Calculated properties

TaVO4 [Cmmm] (NM calculation) was studied in DFT (PBE), where its a-axis length equals 6.659 Å, its b equals 6.744 Å, its lattice parameter c equals 2.962 Å, its ρ equals 7.387 g/cm3 and its average distance from each atom to its closest neighbor equals 1.993 Å.
Within DFT (PBEsol), NiAgCu4 [Pm] is found to have an a-axis length of 4.413 Å, a b of 2.624 Å, a lattice parameter c of 6.277 Å, a ρ of 9.622 g/cm3, an average distance from each atom to its closest neighbor of 2.494 Å and a β (conventional cell) of 92.28 deg.